Computed values

MACE-MPA-0 (machine-learned potential) predicts that monoclinic ordered Ba0.5Sr0.5Nb2O6 (space group P2/m, no. 10) has a ΔE_f of -2.93 eV per atom.
PET-OMAD-S (machine-learned potential) predicts that Hf3BC3 (space group P4/mmm) has a ΔE_f of -0.84 eV per atom.
MACE-MPA-0 (machine-learned potential) gives tetragonal Sc3Pd2Ni (space group P4/mmm, no. 123) a ΔE_f of -0.77 eV per atom.
When LaN (NaCl type, Fm-3m) is measured, the formation enthalpy is -72 kcal/mol, or -1.56 eV/atom. optB88-vdW predicts that wurtzite lanthanum nitride has a ΔE_f of -1.52 eV per atom.
PBEsol predicts that RuW2N3 (space group Cm) has a ΔE_f of -0.24 eV per atom.
HSE06 predicts that cubic MoCd4 (space group Im-3m, no. 229) has a ΔE_f of 0.55 eV per atom.
HSE06 gives cubic Ta3Rh (space group Fm-3m, no. 225) a ΔE_f of -0.28 eV per atom.
HSE06 gives rhombohedral ordered Sn0.3Ge0.7 (space group R3m, no. 160) a ΔE_f of 0.09 eV per atom.
PET-OMat-S (machine-learned potential) gives monoclinic ordered InP0.4As0.4Sb0.2 (space group Cm, no. 8) a ΔE_f of -0.19 eV per atom.
SCAN predicts that orthorhombic YCu3Al2 (space group Cmmm, no. 65) (remark: doubtful: it includes the strain energy of another functional's geometry) has a ΔE_f of -0.51 eV per atom.
r²SCAN+D3(BJ) gives monoclinic As3PTe6 (space group Cm, no. 8) a ΔE_f of 0.04 eV per atom.
RPA@r²SCAN gives tetragonal ScRhPtIn (space group I-4m2, no. 119) a ΔE_f of -0.94 eV per atom.